DFT results

rev-vdW-DF2 run on Pb3TiO6 [#146] finished: E_f = -1.72 eV atom⁻¹
r2SCAN+rVV10 run on potassium hexachlorohafnate(IV) (K2HfCl6) [#14] finished: E_f = -2.32 eV atom⁻¹; vs measured: K2HfCl6 (Fm-3m): formation enthalpy -1957 kJ/mol, or -2.254 eV/atom (298 K)
r²SCAN run on CsLiZn2Sb2 [#164] finished: E_f = -0.47 eV atom⁻¹
r²SCAN run on GaAlS3 [#164] finished: E_f = -1.01 eV atom⁻¹
r²SCAN run on dilithium metasilicate (Li2SiO3) [#20] finished: E_f = -2.70 eV atom⁻¹; vs measured: Li2SiO3 (orthorhombic, Cmc21): formation enthalpy -1649.5 kJ/mol (298.15 K)
r²SCAN run on K4O(SO4) [#82] finished: E_f = -1.70 eV atom⁻¹
r2SCAN+rVV10 run on tungstia (WO3) [#14] finished: E_f = -2.33 eV atom⁻¹; vs measured: WO3 (monoclinic, P21/c): formation enthalpy -842.7 kJ/mol (298 K)
r2SCAN+rVV10 run on K2Be3Te4 [C222] finished: E_f = -0.70 eV atom⁻¹
r²SCAN run on sodium hexafluorozirconate(IV) (Na2ZrF6) [#2] finished: E_f = -3.64 eV atom⁻¹
r²SCAN run on CsB4CN3 [#63] finished: E_f = -1.02 eV atom⁻¹
r²SCAN run on ZnS3 [P-421m] finished: E_f = -0.35 eV atom⁻¹
r²SCAN run on NaSiBO4 [#82] finished: E_f = -2.72 eV atom⁻¹
r²SCAN run on K2NaSb [#194] finished: E_f = -0.59 eV atom⁻¹
r²SCAN run on LiZn2GaO4 [I-42m] finished: E_f = -1.91 eV atom⁻¹
r²SCAN run on CsCl-type LaAg finished: E_f = -0.26 eV atom⁻¹
r²SCAN run on HfV2 [#141], spin polarisation off finished: E_f = 0.06 eV atom⁻¹